Calculated properties

Formula, Case, Method, Remark, Result
TiN(001)–monoclinic HfO2(010)–TiN(001) sandwich structure, Ti atom (bonded to 5 N at 2.02 to 2.20 Å and 1 F at 2.17 Å; bonded to the added F; in the electrode's outer plane) at F on O's site (2.1 Å into the monoclinic HfO2(010) from the electrode's outer plane) in a stack, PBEsol ΔSCF on r2SCAN geometries, "atoms' shifts narrowly missed their lab check; one small model of the interface; the stack has a lower, rebuilt form; includes a wider rearrangement of the stack; atoms move off their sites", core-level Ti 2p binding-energy shift (relative to the same atom without the defect) -0.09 eV; initial-state part of the Ti 2p shift (relative to the same atom without the defect) -0.08 eV; final-state (screening) part of the Ti 2p shift (relative to the same atom without the defect) -0.01 eV
anatase (titanium(IV) oxide), "vanadium on the titanium site, charge +1, atom: Ti with 6 O at 1.91 to 2.09 Å, 3.0 Å from the defect", PBEsol ΔSCF on r2SCAN geometries, "such values missed their lab check, which had only other elements", core-level Ti 2p binding-energy shift (relative to the perfect crystal) 0.07 eV
tetragonal strontium titanium oxide, "oxygen–titanium divacancy, charge -2, on the O site with 2 Ti at 1.96 Å and 4 Sr at 2.67 to 2.85 Å, atom: Ti with 5 O at 1.78 to 1.95 Å, 2.1 Å from the defect", HSE06 ΔSCF on r2SCAN geometries, "such values missed their lab check, which had only other elements", core-level Ti 2p binding-energy shift (relative to the perfect crystal) -0.36 eV
"orthorhombic Hf0.5Zr0.5O2 slab between the (111) surfaces of two TiN electrodes, with a further 5.6 O atoms per square nanometre", Ti atom (bonded to 3 N at 2.07 to 2.10 Å and 2 O at 2.15 to 2.37 Å; 2.1 Å from the defect's centre; in the electrode's outer plane that the polarization points away from) at an O vacancy (1.3 Å outside the electrode's outer plane that the polarization points away from) in a stack, LAK ΔSCF on r2SCAN geometries, atoms' shifts narrowly missed their lab check; one small model of the interface; the oxide has a head-to-head domain wall, core-level Ti 2p binding-energy shift (relative to the same atom without the defect) -0.21 eV